Simulation summary

Ag3CuCl4 (space group Pmn21)
functional: r2SCAN
depth of the self-trapped hole's level: 0.58 eV
hole self-trapping energy: 0.22 eV

Ba2Sb2O5 (space group P21/m)
functional: r2SCAN
depth of the self-trapped hole's level: 0.92 eV
hole self-trapping energy: 0.22 eV

AlS (space group R-3m)
functional: r²SCAN+rVV10
depth of the self-trapped hole's level: 0.53 eV
hole self-trapping energy: 0.05 eV

WTeO6 (space group P21/c)
functional: r²SCAN+rVV10
depth of the self-trapped hole's level: 1.68 eV
hole self-trapping energy: 0.56 eV

Mg3NF3 (space group Pm-3m)
functional: r2SCAN
depth of the self-trapped hole's level: 2.59 eV
hole self-trapping energy: 1.05 eV

CaCdSe2 (space group P-4m2)
functional: r²SCAN+rVV10
depth of the self-trapped hole's level: 0.54 eV
hole self-trapping energy: 0.12 eV

MgZr2O5 (space group Cmcm)
functional: r2SCAN
depth of the self-trapped hole's level: 2.30 eV
hole self-trapping energy: 0.77 eV

BaNb2V2O11 (space group R-3m)
functional: r2SCAN
depth of the self-trapped hole's level: 1.75 eV
hole self-trapping energy: 0.76 eV
depth of the level of a hole self-trapped on O: 1.75 eV

Na2Mo3Te3O16 (space group C2)
functional: r2SCAN
depth of the self-trapped hole's level: 1.31 eV
hole self-trapping energy: 0.45 eV

HfSiO4 (space group I41/amd)
functional: r2SCAN
depth of the self-trapped hole's level: 1.36 eV
hole self-trapping energy: 0.363 eV

Ba3Sr4O7 (space group Immm)
functional: r2SCAN
depth of the self-trapped hole's level: 1.01 eV
hole self-trapping energy: 0.36 eV
depth of the level of a hole self-trapped on O: 1.01 eV

KNa2P3O9 (space group P-1)
functional: r2SCAN
depth of the self-trapped hole's level: 2.83 eV
hole self-trapping energy: 1.232 eV

CdTi2O5 (space group Cmcm)
functional: r2SCAN
depth of the self-trapped hole's level: 1.71 eV
hole self-trapping energy: 0.522 eV

MgS2O7 (space group P-1)
functional: r²SCAN+rVV10
depth of the self-trapped hole's level: 2.55 eV
hole self-trapping energy: 1.02 eV

orthorhombic perovskite CaTiO3
functional: r2SCAN
depth of the self-trapped hole's level: 1.34 eV
hole self-trapping energy: 0.479 eV

CaAl2SiN4 (space group I-42m)
functional: r2SCAN
depth of the self-trapped hole's level: 1.33 eV
hole self-trapping energy: 0.48 eV